First-principles data

Within B2GP-PLYP-D3(BJ)//ωB97X-D3(BJ), the gas-phase dissociative ionization e⁻ + tBuCHO → (CH3)2CCHO⁺ + CH3 + 2 e⁻ (parent molecule: 2,2-dimethylpropanal) (remark: this method's mean absolute error is over its lab check's limit) is found to have a thermodynamic threshold energy at 0 K of 11.29 eV. adsorbed PH<sub>3</sub> on a bare monoclinic ZrO<sub>2</sub> (-111) surface (adsorbed without dissociation, 0.75/nm²) was studied in RPA@PBEsol//r2SCAN+rVV10 (remark: not checked against measurements), where its adsorption energy (negative if bound) equals -0.63 eV. Within ωB97M-V//ωB97X-D3(BJ), the gas-phase protolysis TaBr5 + N2H4 → Ta(NH2NH)Br4 + HBr (remark: this method missed its lab check on transition metals' reaction enthalpies) is found to have a Δ<sub>r</sub>H(298 K) of -39.7 kJ/mol, a reaction Gibbs energy Δ<sub>r</sub>G at 100 °C and 1 bar of -32.6 kJ/mol, a reaction Gibbs energy Δ<sub>r</sub>G at 200 °C and 1 bar of -31.2 kJ/mol, a reaction Gibbs energy Δ<sub>r</sub>G at 300 °C and 1 bar of -30.1 kJ/mol and a reaction Gibbs energy Δ<sub>r</sub>G at 400 °C and 1 bar of -29.1 kJ/mol. Within r2SCAN ΔSCF on r2SCAN+rVV10 geometries, an N atom (in C8H25N4Zr; bonded to 2 C and Zr; one of 3 alike) of reacted Zr(NMe2)4 (turned into C8H25N4Zr (with H from the slab, on O)) on Si(100)-2×1 surface saturated with H–Si–Si–OH dimers, all oriented the same way within a row (coverage 0.85 × 10¹⁴ cm⁻²) (remark: not checked against measurements; other products may be lower) is found to have a N 1s binding energy shift with respect to N bound to 2 C and one Zr in gas-phase TDMAZr of -0.48 eV, a nitrogen 1s binding-energy shift due to initial-state effects, relative to N bonded to 2 C and Zr in an isolated TDMAZr molecule of 0.48 eV and a final-state (screening) part of the N 1s shift (relative to N bonded to 2 C and Zr in gaseous Zr(NMe2)4) of -0.96 eV.